amorphous HfO2 with 6.7 F atoms/nm², surface Hf atom (bonded to 4 O and 2 F, and to F of the adsorbate; 3.3 Å below the adsorbate-free surface's top heavy atom) beside intact adsorbed MoF6, adsorption density 0.84 nm⁻² by PBEsol ΔSCF on r2SCAN+rVV10 geometries (remark: its lab check passed, but had no case like this; one small patch, and a learned potential made the glass; the surface is metastable, as it has a lower form; a bond of the surface opens; less sure for a transition metal in a compound) -> core-level Hf 4f7/2 binding-energy shift (relative to the substrate's own line) 0.75 eV